DFT results

monoclinic zirconia, Cr on the Zr site, net spin moment: 1 μB for charge +1, 2 μB for charge 0 by r²SCAN -> configuration coordinate displacement ΔQ for the +1/0 transition 2.40 amu^½ Å, maximum ionic displacement between the +1 and 0 charge states 0.21 angstrom
monoclinic HfO2 in P21/c, Re on Hf's site, net spin 2 μB at charge -1 and 3 μB at charge -2 by HISS (remark: one charge is never the lowest (negative U); the spin is unsure) -> configuration coordinate displacement ΔQ for the -1/-2 transition 13.07 amu^½ Å, maximum ionic displacement between the -1 and -2 charge states 0.89 angstrom